Calculated properties

Formula & Space group & Theory & Color coordinate L* & CIELAB a* & CIELAB b* (+ yellow, − blue) & C* value in CIELAB color space \\
\hline
In11PtLa3 & #123 & r2SCAN & 87 & -2 & 6 & 6 \\